Crystal & Space group & Functional & Result \\
\hline
Na$_{5}$Ca$_{2}$LaN$_{2}$ & P3m1, #156 & vdW-DF-cx & formation enthalpy -0.55 eV/atom \\
NbWGeSi3 & P4mm & Meep, on r2SCAN & wire-grid extinction ratio (ER) at λ = 365 nm 56.3 dB; wire-grid transmission for the passed polarisation at 365 nm 59 % \\
V$_{3}$SbO$_{10}$ & P1, #1 & HSE06 & theoretical band gap 3.26 eV \\
Hg$_{2}$Ta$_{3}$Se$_{6}$ & P3m1, #156 & r2SCAN+rVV10, with independent particles & film k at 193 nm 2.02; thin-film refractive index (n) at λ = 193 nm 1.83; absorber thickness for OD = 3 at λ = 193 nm 53 nm \\
NH$_{4}$AlGeO$_{4}$ & I$\bar{4}$, #82 & r2SCAN & ρ 2.60 g/cm³; formation energy with respect to competing phases 14 meV atom⁻¹; cohesion energy 4.51 eV/atom \\
MgHfB4 & P6/mmm & r2SCAN & ρ 6.93 g/cm³; formation energy with respect to competing phases 29 meV atom⁻¹; cohesion energy 6.07 eV/atom; total DOS at the Fermi energy 0.11 per eV per atom \\
HgAsF$_{6}$ & R$\bar{3}$, #148 & r2SCAN+rVV10 & mean atomic volume 14.2 A^3/atom \\
CsAu2In3 & R-3m & r2SCAN & mean atomic volume 30.8 A^3/atom \\